First-principles data

Q: What does r2SCAN+rVV10 give for Ta single atom + V_S(top) + V_S(bottom), nearest pair, in free-standing 1T-HfS2 monolayer (at its adsorption site) (remark: the spin state depends on the k-mesh)?
A: The Hirshfeld moment on Ta is 0.06 Bohr magnetons and the net spin moment is 1 Bohr magnetons.